{"formula": "Ta4MoSe10", "sg": "Cm", "xc": "r2SCAN+D3(BJ)", "cell parameter a [Å]": 5.921, "unit-cell parameter b [Å]": 3.419, "c lattice constant [Å]": 32.19}
{"formula": "VPd3Cu2", "sg": "P4/mmm, No. 123", "xc": "DFT-PBEsol", "cell volume per atom [Å3/atom]": 13.2}
{"formula": "Ti2IrGe2", "sg": "C2/m, No. 12", "case": "(100) facet, film thickness 8.7 Å", "xc": "DFT (r2SCAN)", "average nearest-neighbour interatomic distance [Å]": 2.540, "vertical distance between the film's topmost and bottommost nuclei [Å]": 7.641, "minimum atomic pair distance r_min [Å]": 2.409}
{"formula": "Pd6S", "sg": "P-31c, No. 163", "case": "substitutional Pt impurity at the Pd site, 1/36 substitution", "xc": "N12", "remark": "doubtful: it includes the strain energy of another functional's geometry", "ΔE_sub [eV]": 0.15}
{"formula": "ScZrGa4", "sg": "Imm2", "case": "(010) surface, 6.6 Å film", "xc": "hybrid DFT (HSE06)", "D(E) averaged from about 0.2 eV below to about 0.2 eV above EF [states/eV per atom]": 0.406}
{"formula": "CsCl-type OsSi", "case": "substitutional Ru impurity at the Os site, 1/16 substitution", "xc": "hybrid DFT (HSE06)", "ΔE_sub [eV]": -0.72}
{"formula": "SrLaIr2Ge4", "sg": "Amm2, No. 38", "xc": "hybrid DFT (HSE06)", "D(E) averaged from about 0.2 eV below to about 0.2 eV above EF [states/eV per atom]": 0.370}
{"formula": "NpCl3", "sg": "P6_3/m, No. 176", "case": "(0001) facet, film thickness 4.2 Å", "xc": "DFT-PBEsol", "average nearest-neighbour interatomic distance [Å]": 2.704, "vertical distance between the film's topmost and bottommost nuclei [Å]": 2.975, "minimum atomic pair distance r_min [Å]": 2.704}
{"formula": "La2GaAl5", "sg": "Amm2, No. 38", "case": "(010) facet, film thickness 6.6 Å", "xc": "DFT-PBEsol", "γ_surf [J/m²]": 1.30}
{"formula": "CoAuSn6", "sg": "R-3, No. 148", "case": "substitutional Pt impurity at the Au site, 1/4 substitution", "xc": "DFT (r2SCAN)", "remark": "doubtful", "ΔE_sub [eV]": -0.51}
{"formula": "Ta5Rh4Pt", "sg": "P4/mmm", "case": "(110) surface, 4.0 Å film", "xc": "r2SCAN+D3(BJ)+SOC", "E_vac − EF [eV]": 4.19}
{"formula": "Ba3As2O8", "sg": "R-3m", "case": "P substituting for O (2-fold site), 1 in 16", "xc": "DFT (r2SCAN)", "computed width of the largest electronic gap close to EF [eV]": 2.109, "computed energy separation between the highest filled and lowest empty states [eV]": 0.592}
{"formula": "PbCdSe2", "sg": "C2/m, No. 12", "case": "substitutional Al impurity at the Pb site (site 1 of 2), 1/12 substitution", "xc": "rev-vdW-DF2", "remark": "doubtful: it includes the strain energy of another functional's geometry", "ΔE_sub [eV]": 0.23}
{"formula": "Co2Se2BrCl", "sg": "P-1, No. 2", "xc": "SCAN+rVV10", "remark": "doubtful: it includes the strain energy of another functional's geometry", "heat of formation [eV/atom]": -0.63}
{"formula": "ZrTi3MoC4", "sg": "Cm", "xc": "DFT (r2SCAN)", "D(E) averaged from about 0.4 eV below to about 0.4 eV above EF [states/eV per atom]": 0.430, "energy relative to the composition-weighted average of Ti4MoC4 and Zr4MoC4 in their I4/m forms [meV atom⁻¹]": 40.74}
{"formula": "Sn3Si4", "sg": "C2/m, No. 12", "case": "neutral Sn interstitial, Si-rich case, periodic cell with 42 atoms", "xc": "DFT-PBEsol", "remark": "doubtful: the cell, or its vacuum, may be too small for this result", "formation energy [eV]": 1.94}
{"formula": "RbNaHgF6", "sg": "P312", "case": "(11-20) surface, 8.8 Å film", "xc": "HSEsol", "CBM depth below vacuum [eV]": 7.99}
{"formula": "L12 PtCu3", "xc": "rVV10", "D(E) averaged from about 0.4 eV below to about 0.4 eV above EF [states/eV per atom]": 0.452}
{"formula": "Fr2NaAsBr6", "sg": "Fm-3m, No. 225", "case": "substitutional Ti impurity at the As site, 1/4 substitution", "xc": "DFT (r2SCAN)", "remark": "doubtful: the run may have ended in a false, metastable or unconverged electronic or spin state", "ΔE_sub [eV]": -3.75}
{"formula": "VAu6Ag", "sg": "P4/mmm, No. 123", "case": "neutral antisite Au on the vanadium sublattice, 32-atom simulation cell", "xc": "hybrid DFT (HSE06)", "remark": "doubtful: the cells may be in different spin or electronic states, so their differences needn't come from the stated change", "D(E) averaged from about 0.4 eV below to about 0.4 eV above EF [states/eV per atom]": 0.291, "highest spin moment of any atom [μ_B]": 2.646}
{"formula": "FeCoNi3", "sg": "Cmcm", "case": "(001) surface, 3.5 Å film", "xc": "HISS", "computed band gap [eV]": 0.00}
{"formula": "Pd3Au8", "sg": "C2/m, No. 12", "case": "neutral Au interstitial, Au-rich case, periodic cell with 33 atoms", "xc": "DFT-PBEsol", "formation energy [eV]": 4.32}
{"formula": "HfNbPd", "case": "(100) film, about 8 Å thick (on the ordered crystal's own axes)", "xc": "DFT-PBEsol", "E_vac − EF [eV]": 3.76}
{"formula": "Pt5GaAs", "sg": "P4/mmm, No. 123", "case": "neutral missing As atom, 28-atom simulation cell", "xc": "DFT (r2SCAN)", "D(E) averaged from about 0.4 eV below to about 0.4 eV above EF [states/eV per atom]": 0.539}
{"formula": "GeSi2", "sg": "I4_1/amd, No. 141", "case": "(110) facet, 8.3 Å thick hydrogen-passivated film", "xc": "hybrid DFT (HSE06)", "computed direct gap Eg,dir [eV]": 2.098}
{"formula": "TiNb3C2N2", "sg": "I4/mmm", "case": "Mo substituting for Nb (next to 2 C and 4 N), 1 in 12", "xc": "hybrid DFT (HSE06)", "D(E) averaged from about 0.4 eV below to about 0.4 eV above EF [states/eV per atom]": 0.289}
{"formula": "AgCu4", "sg": "P4/mmm, No. 123", "case": "(110) facet, film thickness 7.6 Å", "xc": "DFT (r2SCAN)", "average nearest-neighbour interatomic distance [Å]": 2.487, "vertical distance between the film's topmost and bottommost nuclei [Å]": 6.096, "minimum atomic pair distance r_min [Å]": 2.407}
{"formula": "Pb2SnS3", "case": "(100) film, about 8 Å thick ({110} on the underlying cubic axes), with Hg for the outermost Pb", "xc": "HISS+SOC", "computed direct gap Eg,dir [eV]": 1.132}
{"formula": "Co5Ge3", "sg": "Cmmm, No. 65", "case": "neutral antisite Ge on the Co sublattice (next to 7 Co and 6 Ge), 32-atom simulation cell", "xc": "DFT (r2SCAN)", "remark": "doubtful", "net spin magnetisation per cell [μ_B]": 6.812}
{"formula": "Zr3TiWSi3", "sg": "P-6c2", "case": "Hf substituting for Zr, 1 in 12", "xc": "DFT (LDA)", "remark": "doubtful: it includes the strain energy of another functional's geometry", "ΔE_sub [eV]": 0.08}
{"formula": "TaRh", "sg": "P2/m", "case": "(001) surface, 4.5 Å film", "xc": "DFT (r2SCAN)", "D(E) averaged from about 0.2 eV below to about 0.2 eV above EF [states/eV per atom]": 1.161}
{"formula": "La2Au", "sg": "Pnma, No. 62", "xc": "DFT-PBEsol", "computed band gap [eV]": 0.00}